formula, case, functional, intrinsic atomic orbital (IAO) charge of the Sn atom [e], q_IAO(mal) [e], mean IAO partial charge on the OH ligands [e], q_IAO(H2O ligand) [e], highest IAO charge on any H atom [e]
aqueous [Sn(C3H2O4)(OH)3(H2O)]⁻, "distorted octahedral, singlet, ligand bound by 2 carboxyl O; ligand, in any protonation state: malonate", ωB97M-V/SMD//B3LYP-D4 with no outer waters, 1.95, -1.39, -0.58, 0.17, 0.438